Simulation summary

An O atom (bonded to 2 In and 1 Ga; 3.90 Å from the defect) at interstitial H (charge -1; as a hydroxyl; nearest metals Zn at 2.2 Å, Zn at 2.3 Å, In at 2.5 Å, In at 2.6 Å and In at 2.7 Å) in InGaZnO4 (amorphous, quench rate = 270 K/ps) was studied in LAK on r²SCAN geometries (remark: such values missed their lab check; a learned potential made the glass; metals trap two of the electrons, and in HSE06 such forms are almost never as stable as charge +1; includes a lasting rearrangement of the glass), where its ¹⁷O quadrupolar coupling constant C_Q equals 4.93 MHz.